Calculated properties

| Crystal | Space group | Case | Method | Remark | Result | lab value |
|---|---|---|---|---|---|---|
| WSeTe | P-3m1 | 2D form, 3 layers thick | r2SCAN+D3(BJ) | doubtful | E$_{vac}$ − E$_{CBM}$ 3.9 eV | - |
| ScSi$_2$NbO$_8$ | I-4m2 | iron-for-silicon substitution (site 1 of 2), 1 in every 6 substituted | HSE06 hybrid DFT | - | computed widest band gap in the vicinity of the Fermi level 2.246 eV; computed gap between the highest occupied and lowest unoccupied levels 0.000 eV; net spin magnetization integrated over the cell 4 Bohr magnetons; maximum spin magnetic moment on a single atom 3.434 Bohr magnetons | - |
| BiSbTe$_3$ | R3m | 2D form, 2 layers thick | PBEsol+D3 | - | computed band gap 0.5 eV | - |
| Mo₂ReS₈W | Pm | - | PBE+D3(BJ) | doubtful | density of states within about 0.4 eV of the Fermi energy 0.334 states/eV per atom | - |
| Li$_3$CoN$_2$ | C2/c | neutral lithium vacancy (next to 1 Co, 5 Li and 4 N), 24-atom simulation cell | DFT (PBE) | - | average displacement of first-nearest-neighbor atoms away from the defect site -0.087 angstrom; max. displacement of host atoms 0.272 angstrom | - |
| (110) SiCO$_4$ surface | C222$_1$ | t$_{film}$ = 13.5 Å | RPBE | - | E$_{vac}$ − E$_{CBM}$ 4.9 eV | - |
| Cu$_3$BrI$_2$ | Imm2 | - | PET-OMAD-S (machine-learned potential) | - | compression modulus 50 GPa | - |
| CdI2-type FeBr$_2$ | - | - | rev-vdW-DF2 | - | lattice parameter along the a axis 3.674 angstrom; c lattice constant 6.214 angstrom; ρ$_{calc}$ 4.930 g/cm³; ⟨d$_{NN}$⟩ 2.602 angstrom; average interlayer spacing 6.215 angstrom | a = 3.74 Å (CdI2 type), density 4.636 g/cm³ (298 K) |
| (101) Zr$_2$Si surface | I4/mcm | t$_{film}$ = 6.2 Å | DFT (PBE) | - | density of states within about 0.2 eV of the Fermi energy 1.048 states/eV per atom | - |
| Hg2SSe | Pmc21 | (110) surface, 7.4 Å film | DFT-LDA | doubtful: it includes the strain energy of another functional's geometry | surface formation energy 0.3 J/m2 | - |
| corundum-type In$_2$S$_3$ | - | phosphorus-for-sulfur substitution, 1 in every 18 substituted | DFT (PBE) | - | lattice parameter along the a axis 6.679 angstrom; c lattice constant 17.97 angstrom; average nearest-neighbor distance at the 4-coordinate dopant site 2.667 angstrom; change in average atomic volume 0.633 % | - |
| (0001) Ti$_2$O$_3$ surface | R-3c | t$_{film}$ = 4.6 Å | PBEsol+D3(BJ) | - | work function 3.4 eV | Ti2O3 (R-3c): work function 3.9 eV (single crystal, (10-12) face, UHV cleaved) |
| TiSiC2 | P3m1 | - | RPBE | - | computed widest band gap in the vicinity of the Fermi level 1.075 eV; computed gap between the highest occupied and lowest unoccupied levels 1.075 eV | - |
| Ni3Al4 | C2/m | - | DFT (PBE) | - | density of states within about 0.2 eV of the Fermi energy 0.510 states/eV per atom | - |
| OsCoSb4 | P2/m | (110) surface, 8.5 Å film | DFT (PBE) | doubtful: it includes the strain energy of another functional's geometry | surface formation energy 1.1 J/m2 | - |
| ordered Zr$_{0.75}$Ti$_{0.25}$Se$_2$ | Pmm2 | 2D form, 1-layer slab | r2SCAN+D3(BJ) | - | computed band gap 0.6 eV | - |